First-principles data

1. indium-doped zinc blende Al₀.₈₃Sc₀.₁₇N, 4.17 at.% on the cation sublattice, fully relaxed Al₃₈Sc₈In₂N₄₈ supercell, one special quasi-random structure: HSE06 on r2SCAN+rVV10 geometries (remark: not checked against measurements) energy relative to the wurtzite phase 73.3 meV per formula unit
2. h-BN-like GaN with 16.7% Nd substitution on the cation sublattice, layers constrained to be planar, fully relaxed Ga₄₀Nd₈N₄₈ supercell, one special quasi-random structure: HSE06 on r2SCAN+rVV10 geometries (remark: not checked against measurements) energy relative to the wurtzite phase 393.2 meV per formula unit
3. Ca/Ti co-doped rocksalt GaN with 25% Ca and 25% Ti on the cation sites, fully relaxed Ga₂₄Ca₁₂Ti₁₂N₄₈ supercell, one special quasi-random structure: HSE06 on r2SCAN+rVV10 geometries (remark: the same calculation in r2SCAN+rVV10 missed its lab check) energy relative to the wurtzite phase 304.3 meV per formula unit
4. Be/Si co-doped rocksalt AlN with 12.5% Be and 12.5% Si on the cation sites, fully relaxed Al₃₆Be₆Si₆N₄₈ supercell, one special quasi-random structure: PBEsol (remark: the same calculation in r2SCAN+rVV10 missed its lab check) energy relative to the wurtzite phase 306.6 meV per formula unit
5. layered hexagonal (held flat) GaN with Be on 2.08% of the cation sites and O on 2.08% of the anion sites, stress-free, one quasi-random Ga47BeN47O cell: LDA (remark: not checked against measurements) energy relative to the wurtzite phase 473.6 meV per formula unit
6. zinc blende AlN with Ga on 83.3% of the cation sites, stress-free, one quasi-random Ga40Al8N48 cell: LDA (remark: not checked against measurements) energy relative to the wurtzite phase 13.4 meV per formula unit
7. layered hexagonal phase of AlN containing zinc at 16.7% and hafnium at 16.7% of the cation sites, constrained to stay flat, fully relaxed Al₃₂Zn₈Hf₈N₄₈ supercell, one special quasi-random structure: HSE06 on r2SCAN+rVV10 geometries (remark: not checked against measurements) energy relative to the wurtzite phase 158.8 meV per formula unit
8. zinc blende GaN with Y on 50% of the cation sites, stress-free, one quasi-random Ga24Y24N48 cell: r2SCAN (remark: not checked against measurements) energy relative to the wurtzite phase 134.6 meV per formula unit
9. B1-phase AlN with In occupying 25% of cation sites, fully relaxed Al₃₆In₁₂N₄₈ supercell, one special quasi-random structure: HSE06 on r2SCAN+rVV10 geometries (remark: the same calculation in r2SCAN+rVV10 missed its lab check) energy relative to the wurtzite phase 534.6 meV per formula unit
10. zinc blende Al0.67Sc0.33N with Mg on 2.08% of the cation sites and O on 2.08% of the anion sites, stress-free, one quasi-random Al31Sc16MgN47O cell: LDA (remark: not checked against measurements) energy relative to the wurtzite phase 108.1 meV per formula unit
11. layered hexagonal (held flat) Al0.75Sc0.25N with Mg on 2.08% of the cation sites and O on 2.08% of the anion sites, stress-free, one quasi-random Al35Sc12MgN47O cell: r2SCAN (remark: not checked against measurements) energy relative to the wurtzite phase 122.5 meV per formula unit
12. zinc blende Al0.67Sc0.33N with Be on 6.25% of the cation sites and compensating vacancies on 2.08% of the N sites, stress-free, one quasi-random Al29Sc16Be3N47 cell: PBEsol (remark: not checked against measurements) energy relative to the wurtzite phase 106.2 meV per formula unit
13. Ca/Zr co-doped rocksalt GaN with 12.5% Ca and 12.5% Zr on the cation sites, fully relaxed Ga₃₆Ca₆Zr₆N₄₈ supercell, one special quasi-random structure: r2SCAN+rVV10 (remark: this method missed its lab check) energy relative to the wurtzite phase 463.2 meV per formula unit
14. layered hexagonal phase of AlN containing calcium at 25% and zirconium at 25% of the cation sites, constrained to stay flat, fully relaxed Al₂₄Ca₁₂Zr₁₂N₄₈ supercell, one special quasi-random structure: HSE06 on r2SCAN+rVV10 geometries (remark: not checked against measurements) energy relative to the wurtzite phase 107.4 meV per formula unit
15. layered hexagonal phase of GaN containing zinc at 25% and niobium at 12.5% of the cation sites, constrained to stay flat, fully relaxed Ga₃₀Zn₁₂Nb₆N₄₈ supercell, one special quasi-random structure: r2SCAN+rVV10 (remark: not checked against measurements) energy relative to the wurtzite phase 276.7 meV per formula unit
16. layered hexagonal (held flat) GaN with Zn on 6.25% of the cation sites and Mo on 2.08% of the cation sites, stress-free, one quasi-random Ga44Zn3MoN48 cell: PBEsol (remark: not checked against measurements) energy relative to the wurtzite phase 407.2 meV per formula unit
17. rock salt GaN with Dy on 33.3% of the cation sites, stress-free, one quasi-random Ga32Dy16N48 cell: LDA (remark: the same calculation in r2SCAN+rVV10 missed its lab check) energy relative to the wurtzite phase 407.3 meV per formula unit
18. B1-phase AlN with In occupying 16.7% of cation sites, fully relaxed Al₄₀In₈N₄₈ supercell, one special quasi-random structure: HSE06 on r2SCAN+rVV10 geometries (remark: the same calculation in r2SCAN+rVV10 missed its lab check) energy relative to the wurtzite phase 496.4 meV per formula unit
19. layered hexagonal (held flat) Al0.83Sc0.17N with La on 16.7% of the cation sites, stress-free, one quasi-random Al32Sc8La8N48 cell: r2SCAN (remark: not checked against measurements) energy relative to the wurtzite phase 222.6 meV per formula unit
20. zinc blende Al0.75Sc0.25N with Ga on 33.3% of the cation sites, stress-free, one quasi-random Al20Ga16Sc12N48 cell: HSE06 on r2SCAN+rVV10 geometries (remark: not checked against measurements) energy relative to the wurtzite phase 82.1 meV per formula unit
21. h-BN-like Ga₀.₇₅Sc₀.₂₅N with 8.33% Lu substitution on the cation sublattice, layers constrained to be planar, fully relaxed Ga₃₂Sc₁₂Lu₄N₄₈ supercell, one special quasi-random structure: r2SCAN (remark: not checked against measurements) energy relative to the wurtzite phase 224.3 meV per formula unit
22. layered hexagonal (held flat) GaN with Sc on 4.17% of the cation sites, stress-free, one quasi-random Ga46Sc2N48 cell: LDA (remark: not checked against measurements) energy relative to the wurtzite phase 445.0 meV per formula unit
23. layered hexagonal (held flat) GaN with Zn on 16.7% of the cation sites and Ti on 16.7% of the cation sites, stress-free, one quasi-random Ga32Zn8Ti8N48 cell: LDA (remark: not checked against measurements) energy relative to the wurtzite phase 293.9 meV per formula unit
24. layered hexagonal phase of AlN containing zinc at 8.33% and zirconium at 8.33% of the cation sites, constrained to stay flat, fully relaxed Al₄₀Zn₄Zr₄N₄₈ supercell, one special quasi-random structure: r2SCAN (remark: not checked against measurements) energy relative to the wurtzite phase 199.1 meV per formula unit